Computed values

Sc-substituted wurtzite AlN (8.33% cation-site substitution), (0001) monodomain film, in-plane biaxial strain 0%, a single quasi-random Al44Sc4N48 configuration by r²SCAN (remark: not checked against measurements) → C11 377 GPa, C12 141 GPa, C13 115 GPa, C33 331 GPa, C44 116 GPa
gaseous ZnClI, name: chloroiodozinc by r²SCAN-D4//ωB97X-D3(BJ) (remark: not checked against measurements; probably a little low, as the bonds to iodine come out too short) → EA_vert 0.41 eV, vertical photodetachment energy of the anion 2.45 eV
α-cristobalite SiO2(101) with single silanols (one OH per surface Si) at 4.9 per nm², reaction Ge-O-H* + Hf(NMe2)4 → Ge-O-Hf(NMe2)3* + HNMe2 (next cycle's ligand exchange; following O-H* + GeCl4 → O-GeCl3* + HCl and then O-GeCl3* + H2O → O-GeCl2(OH)* + HCl and then O-GeCl2(OH)* + H2O → O-GeCl(OH)2* + HCl and then O-GeCl(OH)2* + H2O → O-Ge(OH)3* + HCl; the grafted Ge is bonded to one O of the surface), 1.63 nm² surface cell by r²SCAN+rVV10 → d(H–N) at the TS (bond formed) 1.30 Å, d(Hf–O) at the TS (bond formed) 2.27 Å, TS bond length of the O–H bond that is cleaved 1.21 Å, TS bond length of the Hf–N bond that is cleaved 2.19 Å, νi(TS), lower bound 648 cm^-1
amorphous InGaZnO4 of low density (5.53 g/cm³), O atom (bonded to 1 In, 1 Ga and 1 Zn; 2.92 Å from the defect) at an O vacancy holding one H (charge -1; as H on metal; the missing O was bonded to 1 In, 2 Ga and 1 Zn; nearest metals Ga at 1.8 Å, In at 2.5 Å, Ga at 2.5 Å, Zn at 2.7 Å and Zn at 2.9 Å) by r²SCAN (remark: such values missed their lab check; a learned potential made the glass; it may ionize in a larger cell; metals trap two of the electrons, and in HSE06 such forms are almost never as stable as charge +1; includes a lasting rearrangement of the glass) → C_Q(¹⁷O) -4.56 MHz, EFG asymmetry parameter η 0.83
As + Pt system (two neutral atoms in free space), lowest-energy state found, with respect to the isolated atoms by scalar-relativistic LDA (remark: not checked against measurements) → interaction potential at an internuclear distance of 0.8 Å 527.1 eV, interaction potential at an internuclear distance of 0.9 Å 322.9 eV, interaction potential at an internuclear distance of 1 Å 200.0 eV
non-crystalline In–Ga–Zn oxide with [In]:[Ga]:[Zn] = 5:1:6, In atom (bonded to 4 O; 3.82 Å from the defect) at an O vacancy (charge 0; the missing O was bonded to 2 In and 1 Ga; nearest metals Ga at 1.5 Å, In at 1.8 Å, Zn at 3.2 Å, In at 3.3 Å and Zn at 3.4 Å) by HSE06 on r²SCAN geometries (remark: such values missed their lab check, which had only other elements; a learned potential made the glass; includes a lasting rearrangement of the glass) → indium-115 quadrupolar coupling C_Q -228 MHz
reaction Si(SiH3)2(OH)-SiH3 + NH2O⁻ (Si-Si cleavage, aqueous, Si cluster model), 3 extra explicit H2O, [etchant] = 1 M, associative pathway by PBE0-D3(BJ)/SMD//B3LYP-D4 (remark: this method missed its lab check) → ΔG(separated reactants → reactant complex) at 25 °C -24.5 kJ mol⁻¹, free energy of TS1 (Si–O formation with H transfer) relative to the isolated reactants at 25 °C 17.0 kJ mol⁻¹, G(first intermediate, adduct) − G(separated reactants) at 25 °C 0.3 kJ mol⁻¹, Gibbs free energy of TS2 (Si–Si bond cleavage) relative to the separated reactants at 25 °C 28.2 kJ mol⁻¹, free energy of intermediate 2, with the bond cleaved and a new group on the centre, relative to the isolated reactants at 25 °C 14.5 kJ mol⁻¹, Gibbs free energy of TS3 (H transfer) relative to the separated reactants at 25 °C 13.4 kJ mol⁻¹
amorphous In2O3, In atom (bonded to 6 O at 2.07 to 2.27 Å), defect-free quenched configuration #3 by r²SCAN (remark: such values missed their lab check, which had only other elements; a learned potential made the glass) → indium-115 quadrupolar coupling C_Q -147 MHz, EFG asymmetry parameter η 0.83
CH3CCHC(CH3)O adsorbed on the Al/Ni-terminated NiAl(110) surface by RPBE//rev-vdW-DF2 (remark: the same calculation in rev-vdW-DF2 missed its lab check) → reaction energy to form it from the gases CH4, H2O and H2 6.86 eV
pseudomorphic Rh on Pt(100) by RPBE (remark: the same calculation in r2SCAN+rVV10 missed its lab check on wetting; the program warned about an electronic state) → energy per atom to add ML 2, referenced to strain-free bulk metal -0.04 eV, energy per atom to add ML 3, referenced to strain-free bulk metal 0.03 eV
gas-phase oxidative addition CoCp(CO) + CH3OH → CoH(CH3O)Cp(CO) by ωB97X-D3(BJ) → triplet-path activation entropy from the free reactants (298 K, 1 bar) -153.8 J/(mol K), ΔE_ZPE (triplet TS minus separated reactants) -11.4 kJ mol⁻¹
Pt(111)/wz-Al0.67Sc0.33N(0001)/Pt(111) heterostructure under short-circuit conditions, 8 cation planes thick, ordered alloy with zigzag chains of the rarer cation, fcc Pt strained to fit the film, abrupt single-domain model, with Mg in place of all the outermost cations at its top interface, polarized toward the top interface, polarity named as it started, at the interface that the polarization points away from by r²SCAN+rVV10 (remark: not checked against measurements; the film didn't stay uniform, so its phase and any polarization are only the starting ones) → surface density of contacts between the film's Al and the electrode's Pt 21.7 per nm², d_min(Al_film–Pt_electrode) 3.00 Å, average Al–Pt contact length (Al in the film, Pt in the electrode) 3.05 Å